DFT results

Task: estimate the r²SCAN result for Hf on Al's site in alpha-Al2O3 in R-3c (charge -1) (remark: such values missed their lab check).
Answer: ΔEB(O 1s) relative to the perfect crystal (initial state, mean of 3 atoms 2.0 Å from the defect centre) -0.18 eV, ΔEB(O 1s) relative to the perfect crystal (initial state, mean of 3 atoms 2.2 Å from the defect centre) -0.30 eV, ΔEB(O 1s) relative to the perfect crystal (initial state, mean of 3 atoms 3.2 Å from the defect centre) -0.11 eV and ΔEB(O 1s) relative to the perfect crystal (initial state, mean of 3 atoms 5.2 Å from the defect centre) -1.22 eV

Q: What does r²SCAN give for the Al(Si)–V(O) complex in α-quartz silica in No. 154 (q = -1) (remark: such values missed their lab check)?
A: The O 1s XPS binding energy shift from the pristine host (initial-state approximation, one atom 3.4 Å away from the defect center) is -0.80 eV, the O 1s XPS binding energy shift from the pristine host (initial-state approximation, one atom 3.7 Å away from the defect center) is -0.62 eV, the initial-state O 1s core-level binding-energy shift relative to the perfect crystal (single atom 3.8 Å from the defect center, lower value of the 2 inequivalent sites at that distance) is -0.90 eV and the initial-state ΔEB(O 1s) w.r.t. perfect crystal (one atom at r = 3.8 Å from defect center, higher-valued of 2 site types at this r) is -0.59 eV.

Q: What does r²SCAN give for a S(O) center in monoclinic hafnium oxide in No. 14 (0 charge state, on the oxygen site with 3 hafnium neighbors between 2.04 and 2.14 Å) (remark: such values missed their lab check)?
A: The initial-state ΔEB(O 1s) w.r.t. perfect crystal (one atom at r = 4.3 Å from defect center, higher-valued of 2 site types at this r) is 0.26 eV.